Simulation summary

| formula | system | theory | remark | mean energy of the majority-spin Sb p level in the conduction band (above the valence band edge) [eV] | bottom of the majority-spin Sb p level in the conduction band (above the valence band edge) [eV] | top of the majority-spin Sb p level in the conduction band (above the valence band edge) [eV] | filling of the majority-spin Sb p level in the conduction band [%] | share on Sb of the majority-spin Sb p level in the conduction band [%] |
|---|---|---|---|---|---|---|---|---|
| Sb-doped MgZnO2 (Pmc2₁), 12.5% Sb_Zn, 2.6×10²¹ cm⁻³ | long-range-ordered alloy, q = 0 dopant with periodic images, r2SCAN lattice of the undoped host, site point group m, no SOC | HSE06 on r2SCAN geometries | not checked against measurements; the host is distorted throughout the cell; another form is close in energy, and other methods may prefer it | 5.90 | 5.15 | 6.64 | 0.0 | 44 |